DFT results

Co₄Ti₃Mg(011̄8) slab in R3̄m by DFT-r2SCAN => surface formation energy 2.3 J m⁻²
HfGeO4 in I41/a by DD-r2SCANH with spin-orbit coupling => calculated electronic band gap 7.2 eV